Simulation summary

According to r2SCAN+rVV10, 2H-tantalum ditelluride (space group P6_3/mmc, no. 194) has a calculated density of 8.75 g cm⁻³ and an E_hull (compound itself excluded from the hull) of 24 meV per atom. As measured, TaTe2 (C2/m) has a density of 9.4 g/cm³.
At the r2SCAN+rVV10 level, Co1 Ga6 K1 (space group P4/mmm, no. 123) shows a calculated density of 5.75 g cm⁻³, an E_hull (compound itself excluded from the hull) of 100 meV per atom, an E_coh of 3.14 eV/atom and a total DOS at the Fermi energy of 0.30 per eV per atom.
At the r2SCAN level, La2 O7 Te2 (space group Fd-3m, no. 227) shows a calculated density of 6.40 g cm⁻³, an E_hull (compound itself excluded from the hull) of 207 meV per atom and an E_coh of 5.13 eV/atom.
According to r2SCAN, ScSbO3 (space group R-3) has a calculated density of 4.18 g cm⁻³, an E_hull (compound itself excluded from the hull) of 32 meV per atom and an E_coh of 5.62 eV/atom.
According to r2SCAN, Al7 O9 (space group P-3, no. 147) has a calculated density of 3.65 g cm⁻³, an E_hull (compound itself excluded from the hull) of 124 meV per atom, an E_coh of 6.15 eV/atom and a total DOS at the Fermi energy of 0.01 per eV per atom.
According to r2SCAN, Ga3 Na3 O12 Te2 (space group P2, no. 3) has a calculated density of 4.72 g cm⁻³, an E_hull (compound itself excluded from the hull) of 106 meV per atom and an E_coh of 4.17 eV/atom.
According to r2SCAN, Ge6 Pt1 Sc2 (space group Cmmm, no. 65) has a calculated density of 7.30 g cm⁻³, an E_hull (compound itself excluded from the hull) of 113 meV per atom, an E_coh of 4.58 eV/atom and a total DOS at the Fermi energy of 0.34 per eV per atom.
At the r2SCAN level, As1 Si3 Ta2 (space group P3_112, no. 151) shows a calculated density of 9.71 g cm⁻³, an E_hull (compound itself excluded from the hull) of 170 meV per atom, an E_coh of 5.80 eV/atom and a total DOS at the Fermi energy of 0.26 per eV per atom.
At the r2SCAN level, delafossite AuAlO2 (space group R-3m, no. 166) shows a calculated density of 9.54 g cm⁻³, an E_hull (compound itself excluded from the hull) of 15 meV per atom and an E_coh of 5.26 eV/atom.
At the r2SCAN level, Fe5 Ga2 Mn5 (space group C2/m, no. 12) shows a calculated density of 7.36 g cm⁻³, an E_hull (compound itself excluded from the hull) of 103 meV per atom, an E_coh of 3.77 eV/atom and a total DOS at the Fermi energy of 0.52 per eV per atom.
According to r2SCAN, N2 Nb1 Y1 (space group Pnma, no. 62) has a calculated density of 6.92 g cm⁻³, an E_hull (compound itself excluded from the hull) of 40 meV per atom, an E_coh of 6.64 eV/atom and a total DOS at the Fermi energy of 0.21 per eV per atom.
At the r2SCAN level, Al1 Mn4 V3 (space group Pmmm, no. 47) shows a calculated density of 6.12 g cm⁻³, an E_hull (compound itself excluded from the hull) of 3 meV per atom, an E_coh of 4.10 eV/atom and a total DOS at the Fermi energy of 0.35 per eV per atom.